Simulation summary

- BaSrAgZn intermetallic [R3m, no. 160]: SevenNet-l3i5 (machine-learned potential) (remark: without LO-TO splitting) highest Γ-point phonon frequency 159 cm-1
- VTa5Pt2 intermetallic [P-4m2, no. 115]: MACE-MPA-0 (machine-learned potential) (remark: without LO-TO splitting) highest Γ-point phonon frequency 178 cm-1
- barium vanadium palladium oxide BaV2PdO8 [P-3, no. 147]: PBEsol (remark: without LO-TO splitting) highest Γ-point phonon frequency 930 cm-1
- Sn2ClF5 [I4mm, no. 107], in the unit cell of Pb2ClF5: HSE06 (remark: without LO-TO splitting) highest Γ-point phonon frequency 539 cm-1